rev-vdW-DF2 run on 2H-WTe2 (space group #194), isolated sheet, number of layers: 4 finished: electron affinity = 3.96 eV
DFT-LDA run on anatase-type ZrO2 (110) surface, 5.7 Å thick film finished: electron affinity = 3.12 eV [experiment: ZrO2 (phase not stated): electron affinity = 2.5 eV]